First-principles data

Formula & System & Functional & Remark & aa component of the electronic dielectric tensor & Optical dielectric constant along the b axis & Optical-frequency dielectric constant for E ∥ c \\
\hline
Mg-doped rutile TiO$_2$ with 1 Mg replacing Ti and 1 O vacancy per 8 formula units & lowest-energy configuration found, (101) film coherently strained to IrO$_2$, space group P1, ideal rutile axes & PBEsol on r2SCAN+rVV10 geometries & this method missed its lab check; for one orientation of the dopants & 6.23 & 6.04 & 6.87 \\
SrHfO$_3$ perovskite with 2 Ta on Hf sites and 1 strontium vacancy per 8 f.u. & minimum-energy configuration among those sampled, fully optimized, P1 symmetry, a ≤ b ≤ c in pseudocubic notation & DFT-PBEsol & the same calculation in PBEsol on the r2SCAN+rVV10 structure missed its lab check & 4.54 & 4.53 & 4.59 \\
PrScO$_3$ perovskite & space group Pnma, zero stress, pseudocubic axes with a ≤ b ≤ c & DFT-PBEsol & the same calculation in PBEsol on the r2SCAN+rVV10 structure missed its lab check & 4.83 & 5.07 & 5.07 \\
NaTaO$_3$ perovskite & (001) film at +3% biaxial strain, space group Cc, pseudocubic axes a ≤ b & DFT (LDA) & the same calculation in PBEsol on the r2SCAN+rVV10 structure missed its lab check & 5.01 & 5.01 & 5.11 \\
TiO$_2$ (rutile) & film orientation: (001), imposed fraction of misfit to IrO$_2$: 50%, space group: P42/mnm, axes: ideal rutile with a ≤ b & DFT (LDA) & the same calculation in PBEsol on the r2SCAN+rVV10 structure missed its lab check & 7.57 & 7.57 & 8.78 \\
TiO$_2$ (rutile phase, 8-f.u. supercell, 5 Ti replaced with Zr) & Imm2, one SQS realization at zero stress, a ≤ b in the ideal rutile setting & PBEsol on r2SCAN+rVV10 geometries & this method missed its lab check & 5.53 & 5.53 & 6.44 \\
(100)-oriented TiO$_2$/SiO$_2$ superlattice in the rutile structure & m = 3 and n = 1 cation layers, stress σ = 0, SG P2/m, parent rutile basis & DFT-PBEsol & the same calculation in PBEsol on the r2SCAN+rVV10 structure missed its lab check & 6.10 & 6.12 & 7.77 \\
Y-doped rutile TiO$_2$ with 2 Y replacing Ti and 1 O vacancy per 8 formula units & Imm2 configuration, lowest in energy of those found, (001) film with biaxial strain η = 0%, axes in the ideal rutile setting, b ≥ a & DFT (LDA) & the same calculation in PBEsol on the r2SCAN+rVV10 structure missed its lab check & 5.41 & 5.41 & 6.00 \\
Y-doped rutile TiO$_2$ with 2 Y replacing Ti and 1 O vacancy per 8 formula units & lowest-energy configuration found, (101) film coherently strained to IrO$_2$, space group P1, ideal rutile axes & DFT-PBEsol & the same calculation in PBEsol on the r2SCAN+rVV10 structure missed its lab check; the rutile cell is partly reconstructed & 5.67 & 5.59 & 6.02 \\
TiO$_2$ (rutile) & (101) film strained 25% of the way to the lattice of SnO2, space group P1, the ideal rutile cell's axes & DFT-PBEsol & the same calculation in PBEsol on the r2SCAN+rVV10 structure missed its lab check; its symmetry isn't settled & 7.02 & 7.02 & 8.69 \\
perovskite SrSnO3 & (110) film at +2% biaxial strain, space group Pnma, pseudocubic axes a ≤ b & DFT-PBEsol & the same calculation in PBEsol on the r2SCAN+rVV10 structure missed its lab check & 4.60 & 4.60 & 4.62 \\
(100)-oriented TiO$_2$/HfO$_2$ superlattice in the rutile structure & 2/2 cation-layer stacking, stress-free Pc structure, axes of the ideal rutile cell & DFT-PBEsol & the same calculation in PBEsol on the r2SCAN+rVV10 structure missed its lab check & 5.57 & 5.69 & 5.98 \\
perovskite cell of 8 SrHfO$_3$ units with co-substitution of 1 Hf by Nb and 1 O by N & minimum-energy configuration among those sampled, fully optimized, P1 symmetry, a ≤ b ≤ c in pseudocubic notation & PBEsol on r2SCAN+rVV10 geometries & this method missed its lab check & 4.60 & 4.63 & 4.77 \\
perovskite (SrTiO$_3$)_8 containing 1 substitutional Zn at Sr positions & stress-free, space group Amm2, pseudocubic axes a ≤ b ≤ c & DFT-PBEsol & the same calculation in PBEsol on the r2SCAN+rVV10 structure missed its lab check & 6.17 & 5.75 & 5.75 \\
anatase TiO2 with 6 Hf for Ti in 8 formula units & one quasi-random cell, stress-free, space group C2/m, the ideal anatase cell's axes a ≤ b & r2SCAN+rVV10 & not checked against measurements; from finite fields, so perhaps 2-3% low & 4.38 & 4.35 & 4.18 \\
perovskite SrTiO$_3$ supercell of 8 formula units with 1 Ti replaced by Ga and 1 H added interstitially & minimum-energy configuration among those sampled, fully optimized, P1 symmetry, a ≤ b ≤ c in pseudocubic notation & DFT-PBEsol & the same calculation in PBEsol on the r2SCAN+rVV10 structure missed its lab check & 5.78 & 5.59 & 5.87 \\
(100)-oriented TiO$_2$/HfO$_2$ superlattice in the rutile structure & period of 3 + 1 cation planes, relaxed to zero stress, P2, referred to the parent rutile axes & DFT-PBEsol & the same calculation in PBEsol on the r2SCAN+rVV10 structure missed its lab check & 6.36 & 6.44 & 7.06 \\
TiO$_2$ (rutile) & (100) film strained 25% of the way to the lattice of RuO2, space group Pnnm, the ideal rutile cell's axes & PBEsol on r2SCAN+rVV10 geometries & this method missed its lab check; its symmetry isn't settled & 7.54 & 7.52 & 8.88 \\
perovskite (SrTiO$_3$)_8 containing 4 substitutional Ca at Sr positions & single quasirandom Pm structure, (001) thin film at a biaxial misfit strain of +1%, pseudocubic lattice parameters a ≤ b & DFT-PBEsol & the same calculation in PBEsol on the r2SCAN+rVV10 structure missed its lab check; for one orientation of the dopants & 5.49 & 5.79 & 6.00 \\
perovskite SrHfO3 with 1 Al for Hf and 1 Nb for Hf in 8 formula units & lowest arrangement found, stress-free, space group P-1, pseudocubic axes a ≤ b ≤ c & DFT (LDA) & the same calculation in PBEsol on the r2SCAN+rVV10 structure missed its lab check & 4.55 & 4.55 & 4.55 \\
RP Ca$_2$HfO$_4$ & +2% biaxially strained (001) film, orthorhombic Pbca, axes as in the undistorted Ruddlesden-Popper cell, a ≤ b & DFT (LDA) & the same calculation in PBEsol on the r2SCAN+rVV10 structure missed its lab check & 4.10 & 4.10 & 3.98 \\
perovskite (BaTiO$_3$)_8 containing 4 substitutional Hf at Ti positions & stress-free SQS, single configuration, sp. gr. Cc, pseudocubic c ≥ b ≥ a & PBEsol on r2SCAN+rVV10 geometries & this method missed its lab check & 5.27 & 5.24 & 5.24 \\
perovskite (SrTiO$_3$)_4 containing 3 substitutional Ba at Sr positions & lowest arrangement found, (001) film at -2% biaxial strain, space group P4mm, pseudocubic axes a ≤ b & DFT (LDA) & the same calculation in PBEsol on the r2SCAN+rVV10 structure missed its lab check; for one orientation of the dopants & 6.41 & 6.41 & 5.67 \\
LaScO$_3$ perovskite & (111)-oriented film under +2% biaxial strain, space group P21/c, pseudocubic setting with a ≤ b ≤ c & DFT (LDA) & the same calculation in PBEsol on the r2SCAN+rVV10 structure missed its lab check & 5.14 & 5.14 & 4.98 \\